crystal  space group  system  functional  remark  result
tetragonal AuGaBi2  P4/mmm  -  PBE  -  volume 25.0 A^3/atom
monoclinic Sn3GeO8  C2/m  -  rigid-ion Morse (force field)  -  volume 11.3 A^3/atom
rhombohedral AgCrSeTe  R3m  +3% biaxial strain in the (0001) plane, other dimensions held  PBEsol  doubtful  E(ε) − E(0) 15.16 meV/atom
trigonal Ga2NP  P3m1  -1% biaxial strain in the (0001) plane  revPBE  -  density of states N(E) averaged over approximately E_F ± 0.2 eV 0.086 states/eV per atom